AlCo3Fe2 (space group C2/m) / PBEsol / mean atomic volume 11 A^3/atom